First-principles data

Compound & Case & Theory & Remark & Transition level above the valence band top at a hydrostatic volume change of -1.5% (0/-1) [eV] & Transition level above the valence band top at a hydrostatic volume change of +1.5% (0/-1) [eV] & Transition level above the valence band top at -2% biaxial strain in the (001) plane (0/-1) [eV] & Transition level above the valence band top at +2% biaxial strain in the (001) plane (0/-1) [eV] & Transition level above the valence band top at -1% strain under uniaxial stress along [100] (0/-1) [eV] & Transition level above the valence band top at +1% strain under uniaxial stress along [100] (0/-1) [eV] \\
\hline
ferroelectric orthorhombic HfO$_{2}$ & pair made of a substitutional La impurity at the Hf site and an O vacancy, in its lowest form at each charge & HSE06 & the supercell may bias an open shell's anisotropy; not checked against measurements & 4.636 & 4.588 & 4.663 & 4.560 & 4.590 & 4.627 \\